Q: What does r²SCAN with HSE06 band edges give for C on O's site in AuAsO4 (space group C2/c) (site 8f at 0.02 0.23 0.07, in equilibrium with the phases into which the crystal would decompose) (remark: further charges may be stable)?
A: The defect formation energy E^f for a mid-gap Fermi level is 5.50 eV.

Q: What does HSE06 give for a (10-11)-oriented Ba4O6Pt surface (space group No. 167) (O termination above 2 Ba, from the bulk band edges)?
A: The ionization potential (IP) is 3.14 eV.